Q: What does PBEsol ΔSCF on r2SCAN+rVV10 geometries give for a surface Co atom (bonded to 9 Co, and to O of the adsorbate; 0.2 Å above the adsorbate-free surface's top heavy atom) beside intact adsorbed iPrOH on bare Co(0001) (coverage 1.19 per nm²) (remark: about the mean of a spin-split line)?
A: The ΔE<sub>B</sub>(Co 2p3/2) relative to the substrate line is -0.14 eV.

Task: estimate the RPBE ΔSCF on r2SCAN+rVV10 geometries result for a surface Co atom (bonded to 7 Si, and to N of the adsorbate; 0.6 Å below the adsorbate-free surface's top heavy atom) beside intact adsorbed Co(CO)3(NO) on pristine CoSi<sub>2</sub>(111) terminated by a complete Si–Co–Si triple layer (coverage 0.91 per nm²) (remark: its lab check passed, but had no case like this; at best metastable, as a reacted form is lower).
Answer: ΔE<sub>B</sub>(Co 2p3/2) relative to the substrate line 0.01 eV